First-principles data

[PBEsol on HSE06 bands+SOC] YInAl2N4 (space group I-4, no. 82): electron mobility at 300 K (mean over directions) = 485.4 cm²/(V s), electron mobility at 300 K (in the basal plane) = 530.6 cm²/(V s), electron mobility at 300 K (along c) = 395.0 cm²/(V s), electron mobility at 300 K (in the strained plane, on average) = 530.6 cm²/(V s), electron mobility at 300 K (normal to the strained plane) = 395.0 cm²/(V s)